{"compound": "gold adatom defect on an unsupported β-phase antimonene monolayer", "method": "dielectric-dependent range-separated hybrid r2SCAN", "remark": "such values missed their lab check", "E(+1/0) - E_VBM [eV]": 0.62, "E_CBM - E(+1/0) [eV]": 1.90, "Fermi-level position of the +1/0 charge-state transition, with the vacuum level as zero [eV]": -5.00, "E(0/−1) - E_VBM [eV]": 1.50, "E_CBM - E(0/−1) [eV]": 1.03, "Fermi-level position of the 0/-1 charge-state transition, with the vacuum level as zero [eV]": -4.13}
{"compound": "anatase TiO2", "space_group": "I41/amd", "system": "titanium-site tin (Sn_Ti), in its lowest form at each charge", "method": "r2SCAN meta-GGA", "remark": "one charge would lose its carrier to a band; not checked against measurements", "E(+1/0) - E_VBM [eV]": -0.03, "pressure coefficient of the (+1/0) charge transition level with respect to the valence band edge [meV/GPa]": -6, "pressure dependence of the (+1/0) level depth below EC, d(EC − ET)/dP [meV/GPa]": 2}
{"compound": "wurtzite GaN", "space_group": "P63mc", "system": "Au on Ga's site, in its lowest form at each charge", "method": "DD-r2SCAN", "remark": "not checked against measurements", "E(0/−1) - E_VBM [eV]": 1.84, "pressure coefficient of the (0/-1) charge transition level with respect to the valence band edge [meV/GPa]": 5, "pressure dependence of the (0/-1) level depth below EC, d(EC − ET)/dP [meV/GPa]": 32}
{"compound": "3R-MoS2", "space_group": "R3m", "system": "interstitial Cl", "method": "DD-RSH-CAM", "remark": "a lower state may be missing; this method missed its lab check", "E(+1/−1) - E_VBM [eV]": 0.68, "E_CBM - E(+1/−1) [eV]": 0.70}
{"compound": "an adatom of Au on the S face on free-standing monolayer MoSSe (Janus 2H)", "method": "r2SCAN+rVV10", "remark": "such values missed their lab check", "E(+1/0) - E_VBM [eV]": 0.55, "E_CBM - E(+1/0) [eV]": 1.11, "Fermi-level position of the +1/0 charge-state transition, with the vacuum level as zero [eV]": -5.33, "E(0/−1) - E_VBM [eV]": 1.83, "E_CBM - E(0/−1) [eV]": -0.16, "Fermi-level position of the 0/-1 charge-state transition, with the vacuum level as zero [eV]": -4.05}
{"compound": "GaAl3P4", "space_group": "P-43m", "system": "Mo on Al's site, an ordered alloy", "method": "HSE06 hybrid DFT", "remark": "less sure for a partly filled d or f shell", "E(+1/0) - E_VBM [eV]": 1.27, "E_CBM - E(+1/0) [eV]": 1.03, "E(0/−1) - E_VBM [eV]": 2.02, "E_CBM - E(0/−1) [eV]": 0.28}
{"compound": "tetragonal ZrSiO4", "space_group": "I41/amd", "system": "copper in an interstitial position (Cu_i)", "method": "G0W0 from r2SCAN + r2SCAN relaxation energies", "remark": "a lower state may be missing; less sure for a partly filled d or f shell; the carriers may be the host's own; the host's gap may be too narrow; not converged with the cell's size; not checked against measurements", "E(+2/+1) - E_VBM [eV]": 2.51}
{"compound": "diamond cubic Si", "space_group": "Fd-3m", "system": "vacancy of Si, net spin 0 μB at charge +2 and 1 μB at charge +1", "method": "HSE06 hybrid DFT", "remark": "may be wrong, to judge by measurements", "E(+2/+1) - E_VBM [eV]": 0.08, "E_CBM - E(+2/+1) [eV]": 1.06}